Computed values

Within ωB97X-D3(BJ), the transition state of the gas-phase insertion Ti(CH3)2Cp2 + SiF2 → Ti(SiF2CH3)(CH3)Cp2 (singlet reaction channel) is found to have a r(Ti–C) for the bond being broken of 2.27 Å, a Ti-C Mayer bond order (breaking bond) of 0.80, a forming Ti–Si bond length of 3.02 Å, a MBO of the forming Ti–Si bond of 0.47, a forming Si–C bond length of 2.36 Å and a MBO of the forming Si–C bond of 0.39.
Within ωB97X-D3(BJ), the exchange reaction Ti(CH3)2I2(g) + Al(CH3)3(g) → Ti(CH3)3I(g) + Al(CH3)2I(g) is found to have a distance between the newly bonded Ti and C atoms in the first product of 2.04 Å, a Ti–C Mayer bond order in the first product (new bond) of 1.15, a Hirshfeld charge of Ti in the first product of 0.47 e, a length of the newly formed Al–I bond in the second product of 2.47 Å, a Mayer bond order of the second product's new aluminum–iodine bond of 1.13 and a net charge on Al in the second product from Hirshfeld population analysis of 0.53 e.
Within ωB97X-D3(BJ), the gas-phase protolysis Ti(CH3)Cl3 + (CH3)2NNH2 → Ti(CH3N(CH3)NH)Cl3 + CH4 is found to have a r(Ti–C) of the reacting bond in the first reactant of 2.01 Å, a Mayer bond order of the reacting Ti-C bond in the first reactant of 1.20, a Hirshfeld charge of Ti in the first reactant of 0.45 e, a bond distance d(H–N) (reactant 2, reacting bond) of 1.01 Å and a Mayer bond order in reactant 2 of the H–N bond involved in the reaction of 0.99.